[a mean-field microkinetic model on rev-vdW-DF2 (worse than guessing on published processes)] thermal atomic layer deposition of CoSi2 on the silicon-terminated (111) surface of CoSi2 from Co(N,N'-diisopropylacetamidinate)2 followed by Si3H8, doses: 10 Pa for 2 s then 100 Pa for 10 s, with 5 s purges, iPr-amd: N,N'-diisopropylacetamidinate (remark: this model missed its lab check; growth from the precursor alone may be false; the precursor already loosens a ligand as it lands; the model has no sink for the precursor's carbon, so any that stays limits growth; saturation is unsure, as dense layers rebuild the surface; unlimited, CVD-like growth from an endless supply of gas, with solid C favoured): net Co gain per ALD cycle at a substrate temperature of 300 °C = 1.9 atoms/nm², net Si gain per ALD cycle at a substrate temperature of 300 °C = 3.9 atoms/nm²
[a mean-field microkinetic model on RPBE//rev-vdW-DF2 (worse than guessing on published processes)] thermal ALD, film: CoSi, starting surface: CoSi(100), mixed Co/Si termination, pulse sequence: Co(CO)3(NO), SiH2I2, doses: 10 Pa for 2 s then 100 Pa for 10 s, with 5 s purges (remark: this model missed its lab check; growth from the precursor alone may be false; the model has no sink for the precursor's carbon, so any that stays limits growth; some by-products' volatility is assumed; saturation is unsure, as dense layers rebuild the surface; self-limited growth, off the film's composition): net Co gain per ALD cycle at a substrate temperature of 300 °C = 2.0 atoms/nm², net Si gain per ALD cycle at a substrate temperature of 300 °C = 4.0 atoms/nm², net Co gain per ALD cycle at a substrate temperature of 400 °C = 2.0 atoms/nm², net Si gain per ALD cycle at a substrate temperature of 400 °C = 4.1 atoms/nm²